Calculated properties

Calculations on zinc-blende Al$_{0.67}$Sc$_{0.33}$N co-doped with 8.33% Hf on the cation sublattice and 8.33% C on the anion sublattice (no applied stress, one SQS realization with cell contents Al$_{28}$Sc$_{16}$Hf$_{4}$C$_{4}$N$_{44}$) with r2SCAN+rVV10 yield a N effective coordination number of 3.8, a mean bond distance of N to its bonded neighbours of 1.971 Å, a C effective coordination number of 4.0 and a mean bond distance of C to its bonded neighbours of 2.040 Å.
Calculations on the third transition state in the aqueous cleavage of the Si-Si bond of Si(OH)2-Si on an edge of a ten-atom cage cut from silicon and capped with H, as on a (100) face (a cluster model of silicon) by OH⁻ with N(CH3)4⁺ (3 further explicit waters, etchant at 1 mol/L, its parts already together, associative path; at this point: H transfer) with B3LYP-D4/C-PCM yield a length of the Si–Si bond to the leaving group of 4.202 Å and an unsigned wavenumber of the imaginary mode of 1475 cm⁻¹.
Calculations on the aqueous Ge–Si oxidation reaction between H$_{2}$SO$_{5}$ and the GeH(OH)$_{2}$–SiH$_{3}$ molecular cluster model of SiGe (3 additional explicit water molecules, 1 M preassociated etchant, stepwise oxidation) with ωB97M-V/SMD//B3LYP-D4 (remark: this method missed its lab check) yield a complexation free energy at 25 °C (reactant complex minus separated reactants) of 3.3 kJ/mol, a relative Gibbs free energy of TS1 (Si-O bond forming and 2 H transfers, 25 °C, separated reactants set to zero) of 73.6 kJ/mol, a Gibbs energy at 25 °C of intermediate 1 (bond not yet cleaved) with respect to the infinitely separated reactants of 72.0 kJ/mol, a ΔG‡ of the second TS (Ge–Si scission with H transfer, 25 °C) measured from the separated reactants of 77.5 kJ/mol, a Gibbs energy of the second reaction intermediate referenced to the infinitely separated reactants (after bond scission, with no group in its place, 25 °C) of 0.8 kJ/mol and a Gibbs energy of the third transition state relative to the separated reactants (Ge-O forms, O-O breaks and 3 H transfers, 25 °C) of 48.0 kJ/mol.
With HSE06 ΔSCF on r2SCAN+rVV10 geometries, we obtain for a C atom (in a molecule with no bond to the surface; bonded to 2 H and 2 C) of intact adsorbed (3-aminopropyl)triethoxysilane on β-Si3N4(0001) with 6.0 NH2 and 6.0 NH per nm² (coverage 0.67 per nm²) (remark: its lab check passed, but had no case like this) a C 1s BE (vs. E$_{vac}$ of the adsorbate-free surface, one-point calibration to experiment) of 289.38 eV.
With PBEsol ΔSCF on r2SCAN+rVV10 geometries, we obtain for an F atom (bonded to C; one of 7 alike) of intact adsorbed octafluorocyclobutane on clean C54-TiSi$_{2}$(001) (adsorbed at an areal density of 0.64/nm²) (remark: its lab check passed, but had no case like this; the thin slab distorts; the surface is metastable, as it has a lower form; at best metastable, as a reacted form is lower; a charge-transfer final state, so the main line may lie higher) a F 1s BE (vs. E$_{F}$, one-point calibration to experiment) of 688.70 eV.
With r²SCAN, we obtain for an O atom (bonded to 2 In and 2 Zn; 3.39 Å from the defect) at an O vacancy holding one H (charge -1; as H on metal; the missing O was bonded to 4 Zn; nearest metals Zn at 1.7 Å, Zn at 1.7 Å, Zn at 1.9 Å, Zn at 2.3 Å and Zn at 3.2 Å) in non-crystalline In-Zn oxide of metal composition In:Zn = 1:2 (remark: not checked against measurements; a learned potential made the glass; it may ionize in a larger cell; metals trap two of the electrons, and in HSE06 such forms are almost never as stable as charge +1; without the cell's charged background, about 0.2 eV higher per unit of positive charge; with the core hole its sign may differ) an initial-state ΔBE(O 1s) vs. the O mean in the defect-free film of -0.01 eV and an initial-state ΔBE(O 1s) vs. the same atom without the defect of -0.01 eV.
With RPBE//rev-vdW-DF2, we obtain for dissociation of adsorbed CH$_{3}$CHCH into CH$_{2}$CHCH* and H* on Al-terminated NiAl(100) an activation barrier relative to the adsorbed reactant of 1.08 eV.
With RPBE//r2SCAN+rVV10, we obtain for the reaction HF(g) → HF(surface, split or whole) on fluorinated monoclinic HfO2(001), with 7.6 bridging F per nm², after adsorbing 7.6 HF per nm² (1.05 nm² cell) (remark: not checked against measurements; a rebuilt layer, which a real surface needn't reach; the starting surface has a lower form) a coverage-averaged reaction energy, 0 → this coverage of -0.75 eV and an average ΔE of reaction over the coverage range from 5.7 per nm² to the present coverage of -0.55 eV.
With RPBE//r2SCAN+rVV10, we obtain for the reaction SiH2Cl2(g) + H* → SiH2Cl* + HCl(g) (exchange with a surface group; the molecule's Cl atom bonds to the surface group's H atom, and the rest of the molecule stays on the surface) at a surface N adatom on H-covered 2×2 GaN(0001) with adsorbed N adatoms (1.05 nm² slab cell) (remark: not checked against measurements) a pre-reaction adsorption energy, negative when bound of 0.28 eV, a reaction energy with both reactants and products at infinite separation of 0.52 eV, an E(adsorbed products) − E(separated reactants), before desorption of 0.58 eV and a product desorption energy of -0.06 eV.
With HSE, we obtain for a regular O atom near the interface of Al2O3 on cation-terminated In0.5Ga0.5As(001) (0.5 Å into the amorphous Al2O3 from interface 1, the upper cation-terminated (001) face of In0.5Ga0.5As against Al2O3, total charge +1, reaction: H in a bond of the channel → H on the interface's O) (remark: one path at one site in one model; the bonds that change differ from those named; not checked against measurements) an E$_{a}$,fwd of 0.88 eV.
With RPBE on r2SCAN geometries, we obtain for Zn migration by the vacancy mechanism in TiTaN2 (I41/amd) (an ordered alloy, on N's site, paired with a vacancy of N) (remark: the same calculation in r2SCAN missed its lab check) an E$_{a}$ for diffusion at constant c$_{v}$ of 1.97 eV.
Calculations on CHOH adsorbed on Ir(111) precovered with 7.8 CO per nm² (1.03 nm² cell) with optB88-vdW//rev-vdW-DF2 (remark: the same calculation in rev-vdW-DF2 missed its lab check on clean surfaces; the layer rearranges into a higher form than its reference, and a lower one may exist) yield a formation energy referenced to gas-phase CH$_{4}$, H$_{2}$O and H$_{2}$ of 1.44 eV and an adsorption energy difference from the bare surface (positive if weaker) of 0.53 eV.
Calculations on Si on Hf's site in HfZrO4 (Pc) (net spin 0 μB at charge 0 and 1 μB at charge -1, in a metastable form at charge 0) with r²SCAN (remark: such energies were too low in their lab check) yield a vertical electron photoionization energy of the defect in charge state -1 of 2.39 eV.
Calculations on a defect pair of a missing silicon atom and an aluminum dopant on a silicon site in 4H-SiC (on a hexagonal Si lattice site and a quasi-cubic Si lattice site, respectively, total spin moment 3 μB in the -2 charge state and 2 μB in the -3 charge state) with DD-r2SCAN (remark: the spin is unsure; the pair isn't bound at some charges; such values missed their lab check) yield a structural relaxation energy of the q = -2 state from the atomic positions of the q = -3 state of 0.36 eV, a S$_{HR}$ in charge state -2, from the geometry of charge state -3 of 5.3, an effective phonon energy ħΩ in charge state -2, along the -2/-3 configuration coordinate of 59 meV, a structural relaxation energy of the q = -3 state from the atomic positions of the q = -2 state of 0.38 eV, a S$_{HR}$ in charge state -3, from the geometry of charge state -2 of 5.3 and an effective phonon energy ħΩ in charge state -3, along the -2/-3 configuration coordinate of 63 meV.
Calculations on interstitial helium diffusion in TiAl (P4/mmm) (parallel to [001], where diffusion is fastest) with RPBE + harmonic transition-state theory on rescaled r2SCAN geometries and vibrations (remark: not checked against measurements; run without spin, though r2SCAN would give the crystal moments; most of the impurity would be trapped at vacancies, so a measured diffusivity would be lower) yield a log₁₀ D (D in m²/s) at 100 °C of -9.7, a log₁₀ D (D in m²/s) at 400 °C of -8.1, a log₁₀ D (D in m²/s) at 800 °C of -7.4, a diffusion activation energy Q (from the slope of the Arrhenius plot at 400 °C) of 0.25 eV and a base-10 logarithm of the Arrhenius prefactor for diffusion in m²/s at 400 °C of -6.2.
With r2SCAN+rVV10//rev-vdW-DF2, we obtain for *CH$_{3}$CH$_{2}$OH → *CH$_{3}$CH$_{2}$O + *H on PF$_{3}$*-precovered Mo(110), 3.6 PF$_{3}$* nm⁻² (simulation cell of 1.12 nm² in the surface plane) (remark: the same calculation in rev-vdW-DF2 missed its lab check on clean surfaces' barriers; any barrier to entering the layer is left out) a transition-state energy relative to the gas-phase reactant of -1.03 eV.